DFT results

Crystal  Symmetry  System  Theory  Remark  Result
Y2FeGa6  -  (111) film, about 15 Å thick (on the ordered crystal's own axes)  LDA  -  total magnetic moment per atom 0.19 μB/atom
Ca2IrNi4Sb3  C222  Ag at the Ni position (Ag_Ni) (site 3 of 3), on 1 of 12 sublattice sites  r2SCAN  -  cell parameter a 5.949 Å; lattice parameter b 5.895 Å; lattice constant c 10.68 Å; mean dopant-site bond length (CN = 5) 2.739 Å; relative change in volume per atom 1.687 %
Cr5Fe3  Cmmm  -  MEAM (force field)  -  average volume per atom 11.9 Å³/atom
Ni2AuInSb  P3m1  (11-20)-oriented surface, 8.5 Å thick film  HSE06  doubtful: it includes the strain energy of another functional's geometry  surface energy per unit area 1.03 J/m2
Ta6Al7  R-3m  (10-11)-oriented surface, 13.1 Å thick film  HISS  -  WF 4.01 eV
B5PAs3Sb  R3m  (11-20)-oriented surface, 3.4 Å thick film  LDA  -  calculated minimum direct band gap 1.418 eV
BaZn2Al  R-3m  (11-20)-oriented surface, 4.4 Å thick film  r²SCAN+SOC  -  density of states within about 0.2 eV of the Fermi energy 0.473 states/eV per atom
LaTaN2O  Pmc2_1  -  MACE-MPA-0 (machine-learned potential)  -  lowest Γ-point phonon frequency excluding acoustic modes (imaginary reported as negative) 71.50 1/cm
InGa2Al3P6  R3  -  r2SCAN  -  average volume per atom 21.2 Å³/atom
TaNb6Mo2  C2/m  -  SevenNet-0 (machine-learned potential)  -  average volume per atom 17.7 Å³/atom
In5NAs3Sb  R3m  -  r2SCAN  -  density of states within about 0.2 eV of the Fermi energy 0.087 states/eV per atom
MnCo5  P4/mmm  -  MEAM (force field)  without LO-TO splitting  highest Γ-point phonon frequency 242 1/cm
YCuPb  -  (10-10) film, about 8 Å thick  HSE06  -  WF 4.43 eV
SrPt3Ga4  P4/mmm  -  HSE06  -  enthalpy of formation -0.83 eV atom⁻¹
C11b Cr2Al  I4/mmm  Y substituting for Cr, 1 in 18  r2SCAN  -  cell parameter a 2.992 Å; lattice constant c 8.705 Å; mean dopant-site bond length (CN = 4) 2.580 Å; relative change in volume per atom 5.189 %
Cu2In2Sb  C2/m  (100)-oriented surface, 8.6 Å thick film  r2SCAN  -  calculated band-gap energy 0.00 eV
Pt3Cu  R-3m  (11-20)-oriented surface, 8.2 Å thick film  AM05  -  density of states within about 0.2 eV of the Fermi energy 1.577 states/eV per atom
Mg3HfPd4  P4/mmm  -  LDA  -  density of states within about 0.4 eV of the Fermi energy 0.501 states/eV per atom
BaCu2Si  P6_3/mmc  -  LDA  doubtful: it includes the strain energy of another functional's geometry  enthalpy of formation -0.26 eV atom⁻¹
Sn5S6  C2/m  -  r²SCAN+rVV10  doubtful: the gap is so narrow that the bands may be inverted  conduction-band effective mass 0.48 m0
Sc8As3SeS4  R-3m  I at the S position (I_S) (site 1 of 2), on 1 of 8 sublattice sites  MGGAC  -  density of states within about 0.4 eV of the Fermi energy 0.450 states/eV per atom
L12 TaRh3  -  Cu at the Ta position (Cu_Ta), on 1 of 8 sublattice sites  r2SCAN  -  density of states within about 0.4 eV of the Fermi energy 0.693 states/eV per atom
YBiO3  R-3  (10-11)-oriented surface, 9.8 Å thick film  HSE06  -  surface energy per unit area 0.74 J/m2
RuPtNi2  P4/mmm  (110)-oriented surface, 5.6 Å thick film  r2SCAN  -  surface energy per unit area 2.59 J/m2